Calculated properties

Compound	Symmetry	System	Method	Electron band mass [m_0]
HfGe2SiO8	Cmmm, no. 65	[010] axis strained uniaxially by +3.6%	GGA-PBE	0.32
W3MoSe8	P-6m2	-	rev-vdW-DF2	0.54
Ga3AlO6	R3, no. 146	ε_biax = +3% in the (0001) plane	DFT-LDA	0.26
Sn2Cs2Cl3Br3	P4mm, no. 99	ε_biax = -0.8% in the (110) plane	DFT-LDA	0.30
GaScY2N4	R-3m, no. 166	-	DFT-LDA	0.30
Ti3ZrO8	C222, no. 21	[001] axis strained uniaxially by +3%	GGA-PBEsol	0.63
B3N2P	Imm2	-1.6% uniaxial strain along [100]	GGA-PBE	0.32
Ga5P3As2	R3m, no. 160	[1-100] axis strained uniaxially by -3%	vdW-DF2	0.06
NbNaSe2	P6_3/mmc, no. 194	ε_biax = +1.2% in the (0001) plane	GGA-PBE	0.55
GeSi7C8	R3m	-	GGA-PBE	0.50
clinoenstatite-type MgGeO3	-	-	revPBE	0.36
Na2KSbCl6	P4/m, no. 83	-	GGA-PBE	0.26